WB4 (Immm) was studied in r2SCAN, where its formation enthalpy equals -0.12 eV atom⁻¹.